Crystal	Symmetry	System	Functional	Remark	Principal ¹³⁹La hyperfine coupling of smallest magnitude [MHz]	Principal ¹³⁹La hyperfine coupling of second-largest magnitude [MHz]	Lanthanum-139 principal hyperfine constant Azz (largest in magnitude) [MHz]
hexagonal La2O3	P-3m1	Si on La's site next to interstitial O, charge 0, spin 1/2, about C1 symmetry, nucleus: La with 7 O at 2.35 to 2.74 Å, 2.64 Å from the atom with the most spin, mean of 2 alike	DFT-HSE06	this charge is never the stable one; the isotropic part lacks core polarization	-8.87	-11.2	-13.6